Computed values

DFT (r2SCAN) predicts that MoMnB2 in Pmmn, #59 (non-spin-polarized) has a ρ_calc of 7.83 g cm⁻³, a cohesive energy of the solid of 5.64 eV/atom and an electronic density of states at the Fermi level N(EF) of 0.875 per eV per atom. r2SCAN+rVV10 gives Na2In2GeSe6 in Cc, #9 a ρ_calc of 4.38 g cm⁻³, a signed distance to the hull of all other phases (positive above) of -5 meV atom⁻¹ and a cohesive energy of the solid of 3.35 eV/atom. Experimentally, Na2In2GeSe6 (Cc) has a density of 4.38 g/cm³ (monoclinic, calculated from X-ray cell). r2SCAN+rVV10 gives Pb9As4S15 in R3m, #160 a ρ_calc of 6.17 g cm⁻³, a signed distance to the hull of all other phases (positive above) of 3 meV atom⁻¹ and a cohesive energy of the solid of 3.58 eV/atom. Experimentally, Pb9As4S15 (R3m) has a density of 6.22 g/cm³ (gratonite, specific gravity of mineral). DFT (r2SCAN) gives CoTiO3 in R3c a ρ_calc of 5.05 g cm⁻³, a signed distance to the hull of all other phases (positive above) of 25 meV atom⁻¹ and a cohesive energy of the solid of 6.04 eV/atom. Measurements on CoTiO3 (rhombohedral, R-3) find a density of 5 g/cm³ (298 K). DFT (r2SCAN) predicts that Sc2GeTe4 in C2/m, #12 has a ρ_calc of 5.31 g cm⁻³, a signed distance to the hull of all other phases (positive above) of 53 meV atom⁻¹ and a cohesive energy of the solid of 4.00 eV/atom. DFT (r2SCAN) predicts that Cd4ZnS5 in R3m, #160 has a ρ_calc of 4.64 g cm⁻³, a signed distance to the hull of all other phases (positive above) of 24 meV atom⁻¹ and a cohesive energy of the solid of 2.86 eV/atom. DFT (r2SCAN) predicts that Fe3Te4 in R-3, #148 has a ρ_calc of 6.89 g cm⁻³, a signed distance to the hull of all other phases (positive above) of 74 meV atom⁻¹, a cohesive energy of the solid of 3.34 eV/atom and an electronic density of states at the Fermi level N(EF) of 0.42 per eV per atom. DFT (r2SCAN) gives La2Pd4Cu3 in Cmce, #64 a ρ_calc of 9.19 g cm⁻³, a signed distance to the hull of all other phases (positive above) of 59 meV atom⁻¹, a cohesive energy of the solid of 4.53 eV/atom and an electronic density of states at the Fermi level N(EF) of 0.38 per eV per atom. hybrid DFT (HSE06) gives Ba17Cr12RhS36 in P1, #1 a ρ_calc of 4.49 g cm⁻³ and a signed distance to the hull of all other phases (positive above) of 70 meV atom⁻¹. DFT (r2SCAN) predicts that Y3Zr(PO4)4 in P1, #1 has a ρ_calc of 4.56 g cm⁻³, a signed distance to the hull of all other phases (positive above) of 106 meV atom⁻¹ and a cohesive energy of the solid of 6.32 eV/atom. DFT (PBEsol) predicts that Y3CuO in Cmcm, #63 has a ρ_calc of 5.86 g cm⁻³, a signed distance to the hull of all other phases (positive above) of 4 meV atom⁻¹ and an electronic density of states at the Fermi level N(EF) of 0.81 per eV per atom. DFT (r2SCAN) predicts that LaScGe in I4/mmm has a ρ_calc of 5.45 g cm⁻³, a signed distance to the hull of all other phases (positive above) of -33 meV atom⁻¹ and an electronic density of states at the Fermi level N(EF) of 0.51 per eV per atom. r2SCAN+rVV10 gives chalcopyrite silver aluminum sulfide in I-42d, #122 a ρ_calc of 3.94 g cm⁻³, a signed distance to the hull of all other phases (positive above) of -61 meV atom⁻¹ and a cohesive energy of the solid of 4.17 eV/atom. When AgAlS2 (I-42d) is measured, the density is 3.94 g/cm³ (chalcopyrite). DFT (r2SCAN) predicts that Pd8Ga2P in C2/m, #12 has a ρ_calc of 10.39 g cm⁻³, a signed distance to the hull of all other phases (positive above) of 24 meV atom⁻¹, a cohesive energy of the solid of 4.34 eV/atom and an electronic density of states at the Fermi level N(EF) of 0.30 per eV per atom. r2SCAN+rVV10 predicts that ZnBe3Te4 in P-43m, #215 has a ρ_calc of 5.24 g cm⁻³, a signed distance to the hull of all other phases (positive above) of 16 meV atom⁻¹ and a cohesive energy of the solid of 3.37 eV/atom. r2SCAN+U+rVV10 gives hexagonal GST124 a ρ_calc of 6.33 g cm⁻³ and a signed distance to the hull of all other phases (positive above) of 8 meV atom⁻¹. Experimentally, it has a density of 6.467 g/cm³ (stable, layered, calculated from lattice parameters).